{"compound": "CsVTe₂", "space_group": "C2/c, monoclinic", "method": "PET-OMat-S (machine-learned potential)", "shear modulus (Hill average) [GPa]": 4.17, "Young's modulus (Hill average) [GPa]": 10.76, "Poisson's ratio (Hill average)": 0.290, "longitudinal speed of sound in a polycrystal [km/s]": 1.799, "transverse speed of sound in a polycrystal [km/s]": 0.979, "elastic Debye temperature [K]": 93.63}
{"compound": "RbTlTe", "space_group": "R3m", "method": "PET-OMAD-S (machine-learned potential)", "shear modulus (Hill average) [GPa]": 6.64, "Young's modulus (Hill average) [GPa]": 17.45, "elastic constant C11 [GPa]": 21.42, "elastic constant C12 [GPa]": 12.51, "elastic constant C13 [GPa]": 11.52, "elastic constant C33 [GPa]": 27.91}